Compound; Case; Theory; Remark; Result
thermal ALD of CuAl2 on Al-terminated θ-CuAl2(001) from Cu(P(CH3)3)Cp, then Al(CH3)2Cl, then H2; doses: 10 Pa for 2 s then 100 Pa for 10 s then 100 Pa for 10 s, with 5 s purges; a mean-field microkinetic model on rev-vdW-DF2 (worse than guessing on published processes); "this model missed its lab check; the precursor already loosens a ligand as it lands; the model has no sink for the precursor's carbon, so any that stays limits growth; saturation is unsure, as dense layers rebuild the surface; self-limited growth, off the film's composition, with solid C favoured"; "net Al loading per cycle at T = 300 °C 0.15 atoms/nm²; net Cu loading per cycle at T = 300 °C 0.34 atoms/nm²"
thermal ALD of RhAl on Al/Rh-terminated RhAl(110) from [RhCl(PF3)2]2, then AlH(CH3)2; doses: 10 Pa for 2 s then 100 Pa for 10 s, with 5 s purges; a mean-field microkinetic model on RPBE//rev-vdW-DF2 (worse than guessing on published processes); "this model missed its lab check; growth from the precursor alone may be false; self-limited growth, off the film's composition, with solid C favoured; not yet steady"; "net Al loading per cycle at T = 100 °C 0.00 atoms/nm²; net Rh loading per cycle at T = 100 °C 0.49 atoms/nm²"
thermal ALD of RuAl on Al-terminated RuAl(100) from RuH2(PF3)4, then AlH(CH3)2; doses: 10 Pa for 2 s then 100 Pa for 10 s, with 5 s purges; a mean-field microkinetic model on rev-vdW-DF2 (worse than guessing on published processes); "this model missed its lab check; growth from the precursor alone may be false; no growth of RuAl, with solid C favoured; that may be false, as this functional puts deposition too far uphill; not yet steady"; "net Al loading per cycle at T = 200 °C 0.11 atoms/nm²; net Ru loading per cycle at T = 200 °C 0.00 atoms/nm²"
thermal ALD of CoAl on Al/Co-terminated CoAl(110) from Co(iPr-dad)2, then Al(C2H5)3; doses: 10 Pa for 2 s then 100 Pa for 10 s, with 5 s purges, iPr-dad: 1,4-diisopropyl-1,4-diazabutadiene; a mean-field microkinetic model on RPBE//rev-vdW-DF2 (worse than guessing on published processes); "this model missed its lab check; the model has no sink for the precursor's carbon, so any that stays limits growth; no growth of CoAl, with solid C favoured; that may be false, as this functional puts deposition too far uphill; not yet steady"; "net Al loading per cycle at T = 300 °C 0.029 atoms/nm²; net Co loading per cycle at T = 300 °C 0.00 atoms/nm²"
thermal ALD of NiAl on Al/Ni-terminated NiAl(110) from Ni(EtCp)2, then AlI3, then H2; doses: 10 Pa for 2 s then 100 Pa for 10 s then 100 Pa for 10 s, with 5 s purges; a mean-field microkinetic model on r²SCAN+rVV10//rev-vdW-DF2 (worse than guessing on published processes); "this model missed its lab check; growth from the precursor alone may be false; the model has no sink for the precursor's carbon, so any that stays limits growth; no growth of NiAl; that may be false, as this functional puts deposition too far uphill"; "net Al loading per cycle at T = 100 °C 0.00 atoms/nm²; net Ni loading per cycle at T = 100 °C 0.00 atoms/nm²"
thermal ALD of Al3Ti on Al-terminated Al3Ti(110) from TiCpCl3, then Al(CH3)2Cl, then H2; doses: 10 Pa for 2 s then 100 Pa for 10 s then 100 Pa for 10 s, with 5 s purges; a mean-field microkinetic model on optB88-vdW//rev-vdW-DF2 (worse than guessing on published processes); "this model missed its lab check; the model has no sink for the precursor's carbon, so any that stays limits growth; saturation is unsure, as dense layers rebuild the surface; no growth of Al3Ti, with solid TiC favoured; that may be false, as this functional puts deposition too far uphill"; "net Al loading per cycle at T = 400 °C 0.00 atoms/nm²; net Ti loading per cycle at T = 400 °C 0.00 atoms/nm²"
thermal ALD recipe for Al₃Ta that doses TaBr₅, Al(N(CH₃)₂)3 and H₂ in that order onto the Al-terminated Al₃Ta(110) substrate; doses: 10 Pa for 2 s then 100 Pa for 10 s then 100 Pa for 10 s, with 5 s purges; a mean-field microkinetic model on optB88-vdW//rev-vdW-DF2 (worse than guessing on published processes); "this model missed its lab check; saturation is unsure, as dense layers rebuild the surface; self-limited growth, with solid C favoured; the amount may depend on the film's assumed reach"; "net Al loading per cycle at T = 300 °C 4.5 atoms/nm²; net Ta loading per cycle at T = 300 °C 1.5 atoms/nm²; net Al loading per cycle at T = 400 °C 21 atoms/nm²; net Ta loading per cycle at T = 400 °C 7.1 atoms/nm²"
Al₃Sc film growth on Al₃Sc(111) (Al/Sc termination) from ScI₃–Al(N(CH₃)₂)3–H₂ thermal ALD cycles; doses: 10 Pa for 2 s then 100 Pa for 10 s then 100 Pa for 10 s, with 5 s purges; a mean-field microkinetic model on rev-vdW-DF2 (worse than guessing on published processes); "this model missed its lab check; saturation is unsure, as dense layers rebuild the surface; no growth of Al3Sc, with solid C favoured; that may be false, as this functional puts deposition too far uphill; not yet steady; growth may be false, as a reactant would probably just condense"; "net Al loading per cycle at T = 200 °C 0.00 atoms/nm²; net Sc loading per cycle at T = 200 °C 0.00 atoms/nm²; net Al loading per cycle at T = 300 °C 0.00 atoms/nm²; net Sc loading per cycle at T = 300 °C 0.00 atoms/nm²"